{"formula": "MoO2(CH3)Cl(ads) on Mo(111)", "xc": "rev-vdW-DF2", "remark": "some starts fell apart, so it may be short-lived", "q_ads (Bader) [e]": -2.19, "ΔΦ (after minus before adsorption) at one adsorbate per 1.2 nm² [eV]": 0.15, "top harmonic vibrational frequency of the adsorbed species [cm-1]": 2825}
{"formula": "CH adsorbed on Ru(10-15)", "xc": "rev-vdW-DF2", "q_ads (Bader) [e]": -0.59, "ΔΦ (after minus before adsorption) at one adsorbate per 1.35 nm² [eV]": -0.05, "top harmonic vibrational frequency of the adsorbed species [cm-1]": 2899}
{"formula": "aniline adsorbed on amorphous SiO2 with 2.1 OSiMe3 and 2.1 OH per nm²", "case": "associative (non-dissociative) adsorption at 0.69 nm⁻²", "xc": "r²SCAN+rVV10", "remark": "distant slab atoms move, so it may depend on the cell's size; one small patch, and a learned potential made the glass; the surface is metastable, as it has a lower form", "adsorbate net charge from Bader analysis [e]": 0.06, "adsorption-induced vacuum level shift [eV]": -0.28}
{"formula": "Rh(C2H5)(PF3)2(ads) on Rh(111)", "xc": "rev-vdW-DF2", "remark": "some starts fell apart, so it may be short-lived", "q_ads (Bader) [e]": 0.06, "ΔΦ (after minus before adsorption) at one adsorbate per 1.57 nm² [eV]": -0.15, "top harmonic vibrational frequency of the adsorbed species [cm-1]": 3006}